{"compound": "Ba3SbP", "space_group": "P21/c", "method": "r²SCAN+rVV10", "average Bader charge of Ba [e]": 1.25, "average Bader charge of Sb [e]": -1.86, "average Bader charge of P [e]": -1.90}
{"compound": "C4H10Bi", "space_group": "P2_1/c", "method": "r²SCAN+rVV10", "mean Bader basin volume V_Bader of C [Å3]": 10.3, "mean Bader basin volume V_Bader of Bi [Å3]": 35.6, "mean Bader basin volume V_Bader of H [Å3]": 6.6}
{"compound": "SrAg4In8", "space_group": "I4/mmm", "method": "r2SCAN meta-GGA", "mean interband ε″ (800–2500 nm)": 74}
{"compound": "Hf2Rh2In", "space_group": "P4/mbm", "method": "r2SCAN meta-GGA", "modulus of elasticity in shear [GPa]": 59.3, "Young's modulus [GPa]": 158, "Poisson ratio": 0.34, "mass per unit volume [g/cc]": 12.3, "bulk modulus of elasticity [GPa]": 160, "universal anisotropy index (5G_V/G_R + K_V/K_R − 6)": 0.08}